Relaxed structures from a DFT study of these cases:
- a regular Ge-Ge bond with added O near the interface of nitrided GeO2 on Ge(001)
- a regular Ge-Ge bond near the interface of nitrided GeO2 on Ge(001)

They can include metastable forms and reference structures, such as a clean host or a free molecule. Learned potentials proposed many of the starting structures, and made any amorphous part.

A periodic cell (Ge125H4N8O57), relaxed in HSE06:
194
Lattice="11.3532 0 0 0 11.3532 0 0.4159 -0.037 28.0251" pbc="T T T"
O 5.462 0.112 0.156
O 5.61 5.539 0.209
O 0.256 6.284 0.265
Ge 9.706 3.316 0.842
Ge 6.817 6.72 0.79
Ge 4.475 10.125 0.782
Ge 1.214 0.941 0.875
O 9.26 5.008 0.94
Ge 4.469 4.435 1.013
Ge 10.674 10.611 0.977
Ge 7.711 1.893 1.129
Ge 1.589 7.15 1.072
Ge 5.814 8.562 2.095
Ge 0.237 2.724 2.235
Ge 8.799 0.074 2.32
Ge 5.853 2.883 2.332
Ge 8.471 5.801 2.322
Ge 0.216 8.739 2.288
Ge 2.952 11.314 2.277
Ge 2.98 5.708 2.427
Ge 4.407 1.407 3.649
Ge 10.094 7.194 3.591
Ge 7.319 9.904 3.571
Ge 1.552 4.218 3.693
Ge 4.457 7.188 3.695
Ge 10.165 1.447 3.806
Ge 7.245 4.275 3.8
Ge 1.636 9.96 3.829
Ge 0.127 5.703 5.033
Ge 5.874 11.326 5.017
Ge 2.995 2.818 5.105
Ge 5.849 5.753 5.143
Ge 8.692 8.54 5.088
Ge 0.204 0.03 5.201
Ge 8.713 2.866 5.164
Ge 3.053 8.527 5.177
Ge 7.268 1.398 6.49
Ge 4.409 4.282 6.5
Ge 10.108 4.317 6.541
Ge 1.587 7.066 6.498
Ge 7.28 7.153 6.547
Ge 10.109 9.946 6.541
Ge 4.479 9.965 6.536
Ge 1.605 1.445 6.592
Ge 3.039 0.006 7.948
Ge 8.687 0.016 7.945
Ge 5.842 2.84 7.885
Ge 2.998 5.672 7.95
Ge 8.693 5.726 7.943
Ge 0.183 8.5 7.914
Ge 0.168 2.884 7.963
Ge 5.859 8.544 7.977
Ge 4.442 1.433 9.339
Ge 7.254 4.28 9.297
Ge 1.621 9.902 9.337
Ge 10.093 1.45 9.381
Ge 1.594 4.266 9.39
Ge 4.421 7.102 9.379
Ge 10.126 7.118 9.359
Ge 7.289 9.957 9.374
Ge 0.191 11.319 10.726
Ge 5.855 0.025 10.751
Ge 3.021 2.82 10.766
Ge 8.643 2.911 10.759
Ge 0.183 5.708 10.775
Ge 5.859 5.661 10.764
Ge 3.011 8.512 10.827
Ge 8.704 8.525 10.766
Ge 1.621 1.351 12.15
Ge 7.198 1.498 12.159
Ge 4.443 4.225 12.18
Ge 10.067 4.344 12.172
Ge 7.292 7.095 12.171
Ge 10.137 9.917 12.175
Ge 4.488 9.95 12.2
Ge 1.58 7.075 12.251
Ge 8.678 0.077 13.433
Ge 11.472 2.799 13.413
Ge 3.083 -0.002 13.632
Ge 3.043 5.606 13.598
Ge 5.909 8.502 13.605
Ge 5.768 2.816 13.699
Ge 8.691 5.77 13.681
Ge 11.478 8.471 13.675
Ge 1.528 4.103 14.849
Ge 10.053 1.462 14.867
Ge 7.358 10.04 14.899
Ge 7.282 4.246 14.993
Ge 4.478 7.054 14.988
Ge 1.65 9.897 14.97
Ge 4.377 1.383 15.244
Ge 9.993 7.212 15.276
Ge 11.566 0.079 16.149
Ge 0.346 5.706 16.219
Ge 8.727 2.872 16.346
Ge 2.768 8.147 16.318
Ge 6.024 5.787 16.401
Ge 2.511 2.547 16.508
O 1.677 6.798 16.526
Ge 9.055 9.26 16.491
Ge 5.975 11.282 16.484
O 7.244 6.997 16.908
N 1.23 1.311 17.18
H 9.654 3.719 17.211
N 10.465 10.292 17.161
O 4.978 10.184 17.461
O 11.54 4.776 17.744
Ge 7.229 1.598 17.768
O 5.351 5.241 17.941
O 5.694 2.475 18.034
N 2.938 3.604 18.012
O 3.182 8.251 18.02
N 8.093 9.37 18.093
Ge 7.328 7.768 18.494
Ge 4.678 3.769 18.591
Ge 4.549 9.032 18.704
Ge 1.551 0.634 18.826
Ge 1.53 4.452 18.837
Ge 11.091 9.62 18.769
O 1.365 10.245 18.78
O 11.203 7.887 18.898
O 5.733 7.849 19.145
O 3.201 0.936 19.276
N 8.173 1.122 19.314
O 8.349 6.819 19.497
Ge 8.416 10.617 19.459
O 1.864 5.983 19.593
O 8.565 4.008 19.816
O 10.021 10.212 20.03
O 0.443 0.942 20.126
O 0.882 3.589 20.195
Ge 0.486 6.881 20.187
O 4.137 9.708 20.244
O 4.804 3.773 20.335
O 7.178 10.071 20.541
Ge 3.902 0.012 20.586
Ge 8.444 2.434 20.626
Ge 8.864 5.574 20.564
O 5.383 0.872 20.841
O 10.562 5.867 20.833
Ge 11.617 2.313 21.167
Ge 5.382 2.523 21.42
O 1.156 7.848 21.459
O 9.918 2.342 21.581
O 7.091 2.678 21.751
O 2.886 0.093 21.985
O 7.998 5.635 22.084
Ge 7.22 9.902 22.27
O 8.172 8.443 22.473
O 1.231 2.262 22.634
O 4.193 2.566 22.724
H 5.827 9.905 22.847
O 8.209 11.204 22.921
Ge 2.785 1.528 22.973
O 5.755 7.236 23.05
Ge 7.488 6.973 23.076
Ge 1.524 7.444 23.106
O 1.637 5.674 23.315
O 3.096 8.092 23.523
O 11.572 8.306 23.908
Ge 4.496 7.321 24.241
Ge 8.492 -0.015 24.635
O 2.932 0.915 24.588
O 4.171 5.654 24.66
O 7.951 6.849 24.721
Ge 2.502 5.165 24.781
O 9.229 1.543 24.902
O 9.381 9.904 25.131
Ge 11.051 9.379 25.175
O 0.451 10.964 25.239
O 2.577 3.507 25.315
O 6.885 11.264 25.391
H 7.101 4.093 25.604
O 4.93 8.216 25.685
Ge 2.037 0.038 25.805
N 8.093 4.202 25.772
O 1.78 6.331 25.849
O 10.354 5.792 25.912
Ge 8.612 5.903 26.009
O 2.656 9.8 26.124
O 5.033 1.965 26.152
Ge 8.912 2.655 26.226
Ge 3.428 2.576 26.585
O 11.284 8.397 26.613
Ge 6.33 0.917 26.719
Ge 11.635 6.677 26.651
Ge 3.911 8.899 26.947
O 10.388 2.963 27.124
N 2.277 1.237 27.159
N 7.787 1.756 27.342
O 8.165 6.952 27.349
H 10.515 10.287 27.63
O 3.713 3.7 27.895
O 3.169 7.609 27.87
